Q: What does HISS give for the (010) surface plane of monoclinic Ba3IrO6 (barium iridium oxide) (#12) (12.0 Å thick film) (remark: not the ground state)?
A: The ionization energy is 5.57 eV.

Task: estimate the PBEsol result for a (110) surface slab of SrTcO3 (strontium technetium oxide) (~10 Å thick, indexed on the ordered crystal's axes, outermost O replaced by Se).
Answer: ionization energy 4.39 eV

Task: estimate the LDA result for the (100) surface plane of monoclinic SnSe3 (tin selenide) (#11) (5.6 Å thick film).
Answer: ionization energy 5.05 eV

Q: What does r²SCAN+SOC give for the (010) surface plane of orthorhombic ScPdP (scandium palladium phosphide) (#62) (7.6 Å thick film)?
A: The ionization energy is 4.19 eV.